DFT results

[rev-vdW-DF2] VInSbF6 in P3, spins up-up-down: mean nearest-neighbor separation = 2.120 Å
[PBEsol] AgHg₅Cu in Imm2, with the lattice vectors of AgAu₅Cu: mean nearest-neighbor separation = 2.767 Å, mean Hg-site bond distance (CN = 12) = 2.851 Å
[r2SCAN] Cd5Al2 in C2/c, on the lattice of Ag5Al2: mean nearest-neighbor separation = 2.779 Å, mean Cd-site bond distance (CN = 12) = 2.871 Å
[HSE06] RbFeGaF₆ in P312, applied [0001]–[11̄00] shear of +1.2%: mean nearest-neighbor separation = 2.024 Å, shortest Rb nearest-neighbour distance = 2.828 Å, longest Rb–neighbour distance in the first coordination sphere = 2.864 Å
[r2SCAN+D3(BJ)] TaNbS₄ in P3̄m1, +2% biaxial (0001) strain at constant perpendicular cell length: mean nearest-neighbor separation = 2.487 Å, shortest Ta nearest-neighbour distance = 2.485 Å, longest Ta–neighbour distance in the first coordination sphere = 2.487 Å
[r2SCAN] GaGe in F-43m, on the lattice of SnGe: mean nearest-neighbor separation = 2.653 Å, mean Ga-site bond distance (CN = 4) = 2.653 Å
[r2SCAN] In3Ga5Sb5As3 in Pmm2, +1.5% biaxial strain in the (100) plane, other dimensions held: mean nearest-neighbor separation = 2.647 Å, shortest Ga nearest-neighbour distance = 2.555 Å, longest Ga–neighbour distance in the first coordination sphere = 2.687 Å
[r2SCAN] Co₃Mo₂Al in P4/mmm, with the lattice vectors of Ti₃Mo₂Al: mean nearest-neighbor separation = 2.721 Å, mean Co-site bond distance (CN = 14) = 2.934 Å
[r2SCAN] Ti₂NbAl₉ in C2/m, +3% biaxial (001) strain at constant perpendicular cell length: mean nearest-neighbor separation = 2.743 Å, shortest Nb nearest-neighbour distance = 2.760 Å, longest Nb–neighbour distance in the first coordination sphere = 2.952 Å
[r2SCAN] Ca4Zn2N2BiSb in P4/mmm, +1.5% shear strain between [001] and [110]: mean nearest-neighbor separation = 2.456 Å, shortest Bi nearest-neighbour distance = 3.229 Å, longest Bi–neighbour distance in the first coordination sphere = 3.557 Å
[PBEsol] SrCa₂Pt₉ in R3̄m, with the lattice vectors of SrCa₂Ni₉: mean nearest-neighbor separation = 2.537 Å, Pt-site bond distance averaged over the first neighbor shell = 2.480 Å
[r2SCAN] V₄Cr in R3̄m, uniaxial [0001] strain of -3%, laterally clamped: mean nearest-neighbor separation = 2.460 Å, shortest V nearest-neighbour distance = 2.419 Å, longest V–neighbour distance in the first coordination sphere = 2.902 Å
[HSE06+D3] C₂₈H₁₀F₈Se₄ in P2₁/c, with the lattice vectors of C₂₈H₁₀F₈S₄: mean nearest-neighbor separation = 1.286 Å, mean Se-site bond distance (CN = 2) = 1.866 Å
[PBEsol] VAu₂ in P6/mmm, with the lattice vectors of NbAu₂: mean nearest-neighbor separation = 2.698 Å, mean V-site bond distance (CN = 14) = 2.969 Å
[r2SCAN+D3(BJ)] LuInS₃ in Cmc2₁, with the lattice vectors of ScInS₃: mean nearest-neighbor separation = 2.469 Å, mean Lu-site bond distance (CN = 6) = 2.652 Å
[r2SCAN+D3(BJ)] HfPtVS₆ in P312, with the lattice vectors of HfZrVS₆: mean nearest-neighbor separation = 2.422 Å, mean Pt-site bond distance (CN = 6) = 2.415 Å